DFT results

| compound | space group | system | theory | remark | result |
|---|---|---|---|---|---|
| low-cristobalite aluminum phosphate | - | CB electrons | r²SCAN+SOC | - | S (600 K, doping 1e+18 cm⁻³) -506 uV/K; S (600 K, doping 1e+19 cm⁻³) -310 uV/K; S (600 K, doping 1e+20 cm⁻³) -133 uV/K |
| BaAu2GeSe2S2 | C2, #5 | positive charge carriers (holes) | r²SCAN+SOC | The undoped crystal's own electrons and holes change the coefficient by 10 μV/K or more up to 10¹⁸ per cm³ at 900 K, and the second set's often at heavier doping and lower temperature too. Those values hang on the gap, and on giving electrons and holes the same relaxation time. r2SCAN usually makes a gap too narrow. HSE06 gives these bands a gap of 1.38 eV | S (600 K, doping 1e+18 cm⁻³) 521 uV/K; S (600 K, doping 1e+19 cm⁻³) 324 uV/K; S (600 K, doping 1e+20 cm⁻³) 143 uV/K; S (600 K, doping 1e+21 cm⁻³) 35 uV/K |
| BaLa2O4 | Fd-3m, #227 | CB electrons | r²SCAN+SOC | - | S (600 K, doping 1e+18 cm⁻³) -512 uV/K; S (600 K, doping 1e+19 cm⁻³) -317 uV/K; S (600 K, doping 1e+20 cm⁻³) -151 uV/K; S (600 K, doping 1e+21 cm⁻³) -84 uV/K |
| rhombohedral tricalcium silicate | R3m, #160 | positive charge carriers (holes) | r²SCAN+SOC | - | S (600 K, doping 1e+18 cm⁻³) 754 uV/K; S (600 K, doping 1e+19 cm⁻³) 555 uV/K; S (600 K, doping 1e+20 cm⁻³) 357 uV/K; S (600 K, doping 1e+21 cm⁻³) 164 uV/K |
| 3R-molybdenum ditelluride | R3m, #160 | positive charge carriers (holes) | r²SCAN+SOC | The undoped crystal's own electrons and holes change the coefficient by 10 μV/K or more up to 10¹⁹ per cm³ at 900 K, and the second set's often at heavier doping and lower temperature too. Those values hang on the gap, and on giving electrons and holes the same relaxation time. r2SCAN usually makes a gap too narrow. HSE06 gives these bands a gap of 1.18 eV | S (600 K, doping 1e+18 cm⁻³) 690 uV/K; S (600 K, doping 1e+19 cm⁻³) 497 uV/K; S (600 K, doping 1e+20 cm⁻³) 302 uV/K; S (600 K, doping 1e+21 cm⁻³) 132 uV/K |
| CsYCdSe3 | Cmcm, #63 | CB electrons | r²SCAN+SOC | - | S (600 K, doping 1e+18 cm⁻³) -607 uV/K; S (600 K, doping 1e+19 cm⁻³) -410 uV/K; S (600 K, doping 1e+20 cm⁻³) -224 uV/K; S (600 K, doping 1e+21 cm⁻³) -92 uV/K |
| α-beryllium chloride | Ibam, #72 | CB electrons | r²SCAN+SOC | - | S (600 K, doping 1e+18 cm⁻³) -533 uV/K; S (600 K, doping 1e+19 cm⁻³) -337 uV/K; S (600 K, doping 1e+20 cm⁻³) -164 uV/K; S (600 K, doping 1e+21 cm⁻³) -71 uV/K |
| CsAgCl2 | P4/nmm | holes | r²SCAN+SOC | - | S (600 K, doping 1e+18 cm⁻³) 746 uV/K; S (600 K, doping 1e+19 cm⁻³) 548 uV/K; S (600 K, doping 1e+20 cm⁻³) 349 uV/K; S (600 K, doping 1e+21 cm⁻³) 151 uV/K |
| CdZnSn2Sb4 | I-4, #82 | positive charge carriers (holes) | r²SCAN+SOC | The undoped crystal's own electrons and holes change the coefficient by 10 μV/K or more up to 10¹⁹ per cm³ at 300 K, up to 10¹⁹ at 600 K and up to 10²⁰ at 900 K, and the second set's often at heavier doping and lower temperature too. Those values, of which some even have their sign reversed, hang on the gap, and on giving electrons and holes the same relaxation time. r2SCAN usually makes a gap too narrow | S (600 K, doping 1e+18 cm⁻³) -77 uV/K; S (600 K, doping 1e+19 cm⁻³) 79 uV/K; S (600 K, doping 1e+20 cm⁻³) 128 uV/K |
| SrBiBS4 | C2/m | electrons | r²SCAN+SOC | - | S (600 K, doping 1e+18 cm⁻³) -692 uV/K; S (600 K, doping 1e+19 cm⁻³) -494 uV/K; S (600 K, doping 1e+20 cm⁻³) -296 uV/K; S (600 K, doping 1e+21 cm⁻³) -110 uV/K |
| aluminum sulfide | I4_1/amd, #141 | positive charge carriers (holes) | HSE06+SOC | - | S (600 K, doping 1e+18 cm⁻³) 678 uV/K; S (600 K, doping 1e+19 cm⁻³) 479 uV/K; S (600 K, doping 1e+20 cm⁻³) 280 uV/K; S (600 K, doping 1e+21 cm⁻³) 71 uV/K |
| indium monosulfide | I4/mmm, #139 | positive charge carriers (holes) | HSE06+SOC | - | S (600 K, doping 1e+18 cm⁻³) 530 uV/K; S (600 K, doping 1e+19 cm⁻³) 352 uV/K; S (600 K, doping 1e+20 cm⁻³) 172 uV/K; S (600 K, doping 1e+21 cm⁻³) 69 uV/K |